Simulation summary

Calculations on the (102) facet of mercury cadmium zinc selenide HgCd2ZnSe4 (I-42m, No. 121) with the study of adsorption in HSE06 (starting from r²SCAN's structures) yield an adsorption energy of O by HSE06 of 2.41 eV, an adsorption energy of S by HSE06 of 0.95 eV and an adsorption energy of O less that of S by HSE06 of 1.46 eV.

Calculations on GdAg8Hg15ZnB7Se32 (P2, No. 3) with HSE yield a calculated band gap of 0.88 eV.

Calculations on CsLa7Al4Si4As2Te2 (R-3m, No. 166) with r²SCAN+rVV10 yield a surface energy of the lowest termination of the easiest face of 0.50 J/m².

With r²SCAN+rVV10, we obtain for the cesium potassium indium fluoride CsKIn2F6 (P2_1/m, No. 11) a net magnetic moment of 0.00 μB per atom.

Calculations on Na2Ho2SnGe3Te8 (Pm, No. 6) with HSE (remark: 4f levels left out) yield a calculated band gap of 0.98 eV.

With r²SCAN+rVV10, we obtain for Sr3Hg12TeS14 (C2, No. 5) a formation energy of -0.65 eV per atom.

Calculations on the rubidium hafnium zirconium nitride RbHf4Zr2N7 (R-3m, No. 166) with r²SCAN yield a shear modulus of 111 GPa and a Young's modulus of 280 GPa.

Calculations on the (001) surface of HfNiPd (P4/nmm) (no spin) with r²SCAN yield a work function of 4.41 eV.

Calculations on the lanthanum zinc indium sulfide La3ZnInS7 (P6_3, No. 173) with r²SCAN+rVV10 yield a net magnetic moment of 0.00 μB per atom.

With HSE, we obtain for LaAsS (P21/m) a calculated band gap of 0.40 eV.

With r²SCAN+rVV10, we obtain for the zinc beryllium sulfide ZnBeS2 (Pna2_1, No. 33) a shear modulus of 49 GPa and a Young's modulus of 125 GPa.

With r²SCAN, we obtain for the lutetium copper zinc selenide LuCuZnSe3 (R3m, No. 160) an electronic permittivity by r2SCAN of 7.86.

Calculations on MoZn4In8Sn3Sb15O (Pm, No. 6) with r²SCAN+rVV10 yield a volume of 31.1 Å³ per atom.

Calculations on Ti3Si2N6 (R-3m, No. 166) with r²SCAN yield a net magnetic moment of 0.00 μB per atom.

Calculations on the (107) facet of zirconium tantalum tungsten oxide Zr2Ta2W3O2 (I4/mmm, No. 139) with r²SCAN+rVV10 yield a surface energy of 2.87 J/m².

With r²SCAN, we obtain for the copper oxide Cu7O4 (R-3m, No. 166) a density of 5.75 g/cm³, an energy above competing phases of 95 meV/atom, a cohesive energy of 3.98 eV/atom and a states at Fermi level of 0.56 per eV per atom.